1. magnesium boronitride [P4/mmm, no. 123]: HSE06 with spin–orbit coupling undoped Seebeck coefficient with scattering by density of states (900 K) -664 μV/K
2. TmSb [Fm-3m]: HSE06 undoped Seebeck coefficient with scattering by density of states (300 K) -2 μV/K, undoped Seebeck coefficient with scattering by density of states (600 K) -3 μV/K, undoped Seebeck coefficient with scattering by density of states (900 K) -4 μV/K
3. Cu2 Rb1 S4 V1 [Ama2, no. 40]: r2SCAN with spin–orbit coupling (remark: The undoped crystal's own electrons and holes change the coefficient by 10 μV/K or more up to 10¹⁸ per cm³ at 900 K, and the second set's often at heavier doping and lower temperature too. Those values hang on the gap, and on giving electrons and holes the same relaxation time. r2SCAN usually makes a gap too narrow. HSE06 gives these bands a gap of 2.13 eV) undoped Seebeck coefficient with scattering by density of states (600 K) 876 μV/K, undoped Seebeck coefficient with scattering by density of states (900 K) 632 μV/K
4. CuAu-I ordered In0.5Ga0.5As [P-4m2, no. 115]: HSE06 with spin–orbit coupling undoped Seebeck coefficient with scattering by density of states (300 K) -1001 μV/K, undoped Seebeck coefficient with scattering by density of states (600 K) -495 μV/K, undoped Seebeck coefficient with scattering by density of states (900 K) -320 μV/K
5. As1 Ba4 Bi1 O1 [I4mm, no. 107]: HSE06 with spin–orbit coupling undoped Seebeck coefficient with scattering by density of states (600 K) -127 μV/K, undoped Seebeck coefficient with scattering by density of states (900 K) -106 μV/K
6. Fe1 S6 Ta2 [Cm, no. 8]: r2SCAN with spin–orbit coupling (remark: The undoped crystal's own electrons and holes change the coefficient by 10 μV/K or more up to 10¹⁸ per cm³ at 900 K, and the second set's often at heavier doping and lower temperature too. Those values hang on the gap, and on giving electrons and holes the same relaxation time. r2SCAN usually makes a gap too narrow. HSE06 gives these bands a gap of 1.79 eV) undoped Seebeck coefficient with scattering by density of states (600 K) 479 μV/K, undoped Seebeck coefficient with scattering by density of states (900 K) 396 μV/K
7. Ag1 In5 Te8 [P-42m, no. 111]: HSE06 with spin–orbit coupling undoped Seebeck coefficient with scattering by density of states (600 K) -724 μV/K, undoped Seebeck coefficient with scattering by density of states (900 K) -487 μV/K
8. N2 Na1 Nb1 [R-3m, no. 166]: HSE06 with spin–orbit coupling undoped Seebeck coefficient with scattering by density of states (900 K) 381 μV/K